{"formula": "GeAs", "sg": "I4mm", "xc": "DFT-PBEsol", "relative temperature coefficient of the electron-phonon resistivity, d(ln ρ)/dT, at 300 K [% per K]": 0.36}
{"formula": "MgAl₂Si₂", "sg": "No. 164", "xc": "DFT-PBEsol", "relative temperature coefficient of the electron-phonon resistivity, d(ln ρ)/dT, at 300 K [% per K]": 0.37}
{"formula": "Th2Tl", "sg": "I4/mcm", "xc": "DFT-PBEsol", "relative temperature coefficient of the electron-phonon resistivity, d(ln ρ)/dT, at 300 K [% per K]": 0.34}
{"formula": "silver subfluoride (Ag₂F)", "sg": "No. 164", "xc": "DFT-PBEsol", "relative temperature coefficient of the electron-phonon resistivity, d(ln ρ)/dT, at 300 K [% per K]": 0.36}
{"formula": "Pd₃PtAl₃Si", "sg": "No. 146", "xc": "DFT-PBEsol", "relative temperature coefficient of the electron-phonon resistivity, d(ln ρ)/dT, at 300 K [% per K]": 0.37}
{"formula": "LuPdGa₂", "sg": "No. 63", "xc": "DFT-PBEsol", "relative temperature coefficient of the electron-phonon resistivity, d(ln ρ)/dT, at 300 K [% per K]": 0.35}
{"formula": "MgTi₂C", "sg": "No. 194", "xc": "DFT-PBEsol", "relative temperature coefficient of the electron-phonon resistivity, d(ln ρ)/dT, at 300 K [% per K]": 0.42}
{"formula": "RhHg2", "sg": "P4/mmm", "xc": "DFT-PBEsol", "relative temperature coefficient of the electron-phonon resistivity, d(ln ρ)/dT, at 300 K [% per K]": 0.35}
{"formula": "In₃Te₄", "sg": "No. 166", "xc": "DFT-PBEsol", "relative temperature coefficient of the electron-phonon resistivity, d(ln ρ)/dT, at 300 K [% per K]": 0.34}
{"formula": "nickel nitride", "sg": "No. 182", "xc": "DFT-PBEsol", "relative temperature coefficient of the electron-phonon resistivity, d(ln ρ)/dT, at 300 K [% per K]": 0.39}
{"formula": "HfNb₃Ga₂C₂", "sg": "No. 156", "xc": "DFT-PBEsol", "relative temperature coefficient of the electron-phonon resistivity, d(ln ρ)/dT, at 300 K [% per K]": 0.39}
{"formula": "Zr2CdN", "sg": "P63/mmc", "xc": "DFT-PBEsol", "relative temperature coefficient of the electron-phonon resistivity, d(ln ρ)/dT, at 300 K [% per K]": 0.39}
{"formula": "Ti₂SbP", "sg": "No. 194", "xc": "DFT-PBEsol", "relative temperature coefficient of the electron-phonon resistivity, d(ln ρ)/dT, at 300 K [% per K]": 0.40}
{"formula": "LuOs₂Si₂", "sg": "No. 139", "xc": "DFT-PBEsol", "relative temperature coefficient of the electron-phonon resistivity, d(ln ρ)/dT, at 300 K [% per K]": 0.37}
{"formula": "LiNiH₃", "sg": "No. 221", "xc": "DFT-PBEsol", "relative temperature coefficient of the electron-phonon resistivity, d(ln ρ)/dT, at 300 K [% per K]": 0.64}
{"formula": "HfAg", "sg": "No. 129", "xc": "DFT-PBEsol", "relative temperature coefficient of the electron-phonon resistivity, d(ln ρ)/dT, at 300 K [% per K]": 0.35}
{"formula": "HfZrZnN", "sg": "No. 63", "xc": "DFT-PBEsol", "relative temperature coefficient of the electron-phonon resistivity, d(ln ρ)/dT, at 300 K [% per K]": 0.38}
{"formula": "rutile osmium dioxide", "xc": "DFT-PBEsol", "relative temperature coefficient of the electron-phonon resistivity, d(ln ρ)/dT, at 300 K [% per K]": 0.52}
{"formula": "Ta₂MoOs", "sg": "No. 225", "xc": "DFT-PBEsol", "relative temperature coefficient of the electron-phonon resistivity, d(ln ρ)/dT, at 300 K [% per K]": 0.37}
{"formula": "MgZr₄C₃", "sg": "No. 166", "xc": "DFT-PBEsol", "relative temperature coefficient of the electron-phonon resistivity, d(ln ρ)/dT, at 300 K [% per K]": 0.45}